crystal & space group & theory & result \\
\hline
CuAu8Sn2 & Immm & r²SCAN & resistivity × MFP, worst axis 18.2 ×10⁻¹⁶ Ω m² \\
ordered Ba0.25Sr0.25Ca0.5In & R-3m & r²SCAN & resistivity × MFP, worst axis 20.1 ×10⁻¹⁶ Ω m² \\
ScFeCoB2 & I-4m2 & r²SCAN & resistivity × MFP, worst axis 13.9 ×10⁻¹⁶ Ω m²; current spin polarization 47 % \\
BaSr2CaPt & P4/mmm & r²SCAN & resistivity × MFP, worst axis 36.3 ×10⁻¹⁶ Ω m²; current spin polarization -17 % \\